DFT results

According to r²SCAN-D4//ωB97X-D3(BJ), the process MoI(g) + e⁻ → Mo⁺(g) + I(g) + 2e⁻ (remark: not checked against measurements; includes a large, rough spin-orbit shift) has a thermochemical reaction threshold ΔE(0 K) of 10.02 eV.

At the PW6B95-D3(BJ)//ωB97X-D3(BJ) level, the gas-phase reaction HfCpCl3 + HOSiH2OSiH2OH → Hf(OSiH2OSiH2OH)Cl3 + CpH (path: direct proton transfer from the second OH; second reactant: a molecular model of a pair of neighbouring silanols; surface modeled: silica) (remark: not checked against measurements) shows an enthalpy of the singlet transition state for step 2 of 2 relative to the separated reactants at 298 K of 19.2 kJ/mol.

According to rev-vdW-DF2 with HSE06 band edges, a Na interstitial defect (Na(i)) in B-niobium pentoxide (chemical potentials referenced to the elemental phases) (remark: a lower state may be missing; not checked against measurements) has a formation energy with the Fermi level at midgap of -2.08 eV and a thermodynamically stable charge state at EF = E_VBM + Eg/2 of 1 e.

According to r2SCAN, an O atom (bonded to 1 In, 1 Ga and 2 Zn; to 1 Ga and 2 Zn without the defect; 3.12 Å from the defect) at interstitial H (charge -1; as a hydroxyl; nearest metals Ga at 2.4 Å, In at 2.6 Å, In at 2.6 Å, Zn at 3.0 Å and Ga at 3.2 Å) in amorphous InGaZnO4 (cooled at 270 K/ps) (remark: not checked against measurements; a learned potential made the glass; it may ionize in a larger cell; metals trap two of the electrons, and in HSE06 such forms are almost never as stable as charge +1; includes a lasting rearrangement of the glass; without the cell's charged background, about 0.2 eV higher per unit of positive charge; with the core hole its sign may differ) has an initial-state contribution to the O 1s binding energy shift from the average over O atoms in the defect-free film of -0.50 eV and an O 1s binding energy shift in the initial-state approximation, relative to the same atom without the defect of 0.29 eV.

At the transition-state theory on optB88-vdW//r²SCAN+rVV10 level, the reaction [C4H9O3P]H* + Hf(NMe2)4 → [C4H9O3P]Hf(NMe2)3* + HNMe2 (Hf(NMe2)4 = tetrakis(dimethylamido)hafnium) at a full inhibitor layer of butylphosphonic acid (bound by BuPO3H2 + H* → PC4H10O3* + H2; 5.1 per nm²), less one molecule per cell, on Si(100)-(2×1) with two H per dimer, one on each dimer atom (1.18 nm² surface unit cell, gas-phase pressure of 10 Pa) (remark: not checked against measurements; with estimated vibrations) shows an Arrhenius activation energy Ea with the adsorbed state as initial state, T = 250 °C of 1.33 eV, a base-10 logarithm of the unimolecular rate constant from the adsorbed state in s⁻¹ at 250 °C of -3.7, a lg(k_rev/s⁻¹), T = 250 °C of 6.5 and a lg of the reactive collision probability at the surface at 250 °C of -14.5.

At the DLPNO-CCSD(T)/CBS//B3LYP-D4 plus ωB97M-V/SMD solvation level, the aqueous cleavage of the Si-N bond of Si(NH2)(OH)2-NH2 (a cluster model of silicon nitride) by HF with H3O⁺ (3 further explicit waters, etchant at 1 mol/L, its parts already together, associative path) (remark: this method missed its lab check; ωB97M-V's Si-N barriers are far below those from measured etch rates) shows a maximum Gibbs energy rise from the reactants or any minimum to a later transition state at 25 °C of 49.2 kJ/mol and a log10 of the per-bond transition state theory rate in s⁻¹ at 25 °C with 1 M preformed etchant complex of 4.2.

At the TASK level, an O vacancy near the interface of SiO2 on Si3N4 (0.2 Å into the amorphous Si3N4 from interface 1, at a site bonded to 2 Si) (remark: one site in one model; the carrier is trapped on other atoms nearby; the defect moves or rebonds away from this site; the same calculation in HSE06 missed its lab check) shows a spacing of the (q/q−1) and (q+1/q) charge transition levels, U_eff = ε(q/q−1) − ε(q+1/q), at q = 0 of 4.21 eV.

According to rev-vdW-DF2, SiHCl3 adsorbate on the clean (110) surface of tungsten (coverage 0.88 per nm², reacted: split into SiHCl2 (on W) and Cl (on W), 1 Si-Cl bond opened) (remark: the same calculation in r2SCAN+rVV10 missed its lab check; other products may be lower) has a reaction energy for chemisorption from the gas, with reaction at the surface (negative = exothermic) of -3.41 eV.

According to rev-vdW-DF2//r²SCAN+rVV10, the etch step (*O)SiCl3 + HCl(g) + H2O(g) → *OH + H2O(g) + SiCl4(g) (HCl breaking the last Si-O back bond, with H2O as the proton's relay; once the site has reacted with 2 HCl) on a-SiO2 surface with OH coverage of 4.1 nm⁻² (attack on the 1.61 Å bond of the Si with pre-reaction bonds to O (1.61 Å) and Cl (2.01, 2.03, 2.04 Å), in a cell of 1.45 nm²) (remark: r2SCAN+rVV10 missed its lab check on barriers; one patch of a glass that a learned potential made; one site of one small amorphous model; the surface is metastable, as it has a lower form) has a transition-state energy relative to the separated reactants of 0.13 eV and an E(TS) − E(adsorbed products) of 0.50 eV.

According to r²SCAN+rVV10//rev-vdW-DF2, dissociation of adsorbed SiClF3 into SiClF2* and F* on Si-terminated CoSi2(111) (remark: the same calculation in rev-vdW-DF2 missed its lab check) has an Ea from the adsorbed reactant of 1.12 eV and an ETS − E(gas-phase reactant) of 0.83 eV.

According to r²SCAN+rVV10, octafluorocyclobutane adsorbed on bare Cu(111) (adsorbed as the whole molecule, 1.14 per square nanometre) has a net Bader charge of the adsorbate of -0.09 e and a ΔΦ of -0.22 eV.

According to B2GP-PLYP-D3(BJ)//ωB97X-D3(BJ), the gas-phase dissociative electron attachment e⁻ + Sn(NEtMe) → Sn⁻ + NEtMe (remark: not checked against measurements) has a thermochemical reaction threshold ΔE(0 K) of 1.46 eV.